Computed values

W5Si3 (space group No. 140), W excess of 0.2 at.% by r2SCAN + dilute-defect thermodynamics (remark: this method missed its lab check on diffusion in compounds) → in-plane (⟂ c) effective diffusion activation energy at 300 °C, W vacancy mechanism, including formation and migration terms 5.21 eV, Q_eff (E_f + Em) for diffusion via Si interstitials, ⊥ c, 300 °C 7.19 eV